Compound; Symmetry; Case; lab value; Method; Result
TaW2N3; Cm; -; -; r²SCAN; "a-axis lattice constant 7.617 Å; unit cell dimension b 2.885 Å; c-axis length 5.766 Å; theoretical density 15.76 g/cm3; mean nearest-neighbour (NN) spacing 2.188 Å; lattice parameter β (conventional cell) 100.9 °"
MgZr; P4/nmm; -; -; r²SCAN; "a-axis lattice constant 3.078 Å; c-axis length 9.717 Å; theoretical density 4.168 g/cm3; mean nearest-neighbour (NN) spacing 3.078 Å"
alpha-O; C2/m; -; density = 1.53 g/cm³ (α, crystallographic); HSE06+D3; "a-axis lattice constant 6.045 Å; unit cell dimension b 3.436 Å; c-axis length 4.319 Å; theoretical density 1.409 g/cm3; mean nearest-neighbour (NN) spacing 1.209 Å; lattice parameter β (conventional cell) 122.8 °"
Ca8SnGeP2; I4/mmm; -; -; r²SCAN; "a-axis lattice constant 7.093 Å; c-axis length 14.13 Å; theoretical density 2.680 g/cm3; mean nearest-neighbour (NN) spacing 3.045 Å; d_min(Ca–first shell) 3.033 Å; longest Ca bond length in the first coordination shell 3.656 Å"
ordered BeGe0.5Si0.5As2; I-4; -; -; r²SCAN; "a-axis lattice constant 5.368 Å; c-axis length 10.74 Å; theoretical density 4.489 g/cm3; mean nearest-neighbour (NN) spacing 2.290 Å; mean bond length at the Be site for 4-fold coordination 2.257 Å"
MgMn3SeTe3; C2; -; -; PBEsol; "a-axis lattice constant 8.590 Å; unit cell dimension b 12.26 Å; c-axis length 4.285 Å; theoretical density 4.792 g/cm3; mean nearest-neighbour (NN) spacing 2.584 Å; lattice parameter β (conventional cell) 90.81 °"
Bi2Se3; P21/m; -; Bi2Se3 (R-3m): density = 7.27 g/cm³ (solid at its melting point); r²SCAN; "a-axis lattice constant 7.390 Å; unit cell dimension b 4.162 Å; c-axis length 10.38 Å; theoretical density 6.811 g/cm3; mean nearest-neighbour (NN) spacing 2.849 Å; lattice parameter β (conventional cell) 90.36 °"
GeSbSe3; R-3; -0.5% uniaxial strain along [1-100]; -; r²SCAN+D3(BJ); "a-axis lattice constant 6.748 Å; c-axis length 20.28 Å; theoretical density 5.354 g/cm3; mean nearest-neighbour (NN) spacing 2.475 Å; d_min(Ge–first shell) 2.370 Å; longest Ge bond length in the first coordination shell 2.376 Å"
Sr3SiO; Imma; -; -; PBEsol; "a-axis lattice constant 7.050 Å; unit cell dimension b 9.989 Å; c-axis length 7.091 Å; theoretical density 4.082 g/cm3; mean nearest-neighbour (NN) spacing 2.647 Å"
6H-SiC; P63mc; -; a = 3.08, c = 15.12 Å (6H, 298 K), density = 3210 kg/m³ (6H, 300 K); r²SCAN; "a-axis lattice constant 3.078 Å; c-axis length 15.10 Å; theoretical density 3.225 g/cm3; mean nearest-neighbour (NN) spacing 1.885 Å; d_min(Si–first shell) 1.884 Å; longest Si bond length in the first coordination shell 1.893 Å"
BiIn2SbTe6; Cm; -; -; r²SCAN+D3(BJ); "a-axis lattice constant 20.76 Å; unit cell dimension b 4.291 Å; c-axis length 7.405 Å; theoretical density 6.728 g/cm3; mean nearest-neighbour (NN) spacing 2.967 Å; lattice parameter β (conventional cell) 97.27 °"
B2PSb; R3m; +1.5% biaxial strain in the (0001) plane; -; r²SCAN; "a-axis lattice constant 3.521 Å; c-axis length 17.02 Å; theoretical density 4.753 g/cm3; mean nearest-neighbour (NN) spacing 2.047 Å; d_min(P–first shell) 1.933 Å; longest P bond length in the first coordination shell 2.121 Å"
La3AuGa2; P4/mmm; -1.5% biaxial strain in the (001) plane; -; r²SCAN; "a-axis lattice constant 3.644 Å; c-axis length 12.01 Å; theoretical density 7.843 g/cm3; mean nearest-neighbour (NN) spacing 3.249 Å; d_min(Ga–first shell) 3.235 Å; longest Ga bond length in the first coordination shell 3.294 Å"
Sc6CoO12; R-3; -; -; r²SCAN; "a-axis lattice constant 9.079 Å; c-axis length 8.702 Å; theoretical density 4.175 g/cm3; mean nearest-neighbour (NN) spacing 1.956 Å"
fluorite CeO2; -; -; a = 5.41 Å (fluorite, X-ray diffraction), density = 7.3 g/cm³ (approximate); r²SCAN; "a-axis lattice constant 5.435 Å; theoretical density 7.121 g/cm3; mean nearest-neighbour (NN) spacing 2.353 Å; d_min(Ce–first shell) 2.353 Å; longest Ce bond length in the first coordination shell 2.353 Å"
Sc2RuNi; P4/mmm; at 5 GPa; -; r²SCAN; "a-axis lattice constant 3.165 Å; c-axis length 6.152 Å; theoretical density 6.729 g/cm3; mean nearest-neighbour (NN) spacing 2.714 Å; d_min(Ni–first shell) 2.718 Å; longest Ni bond length in the first coordination shell 2.718 Å"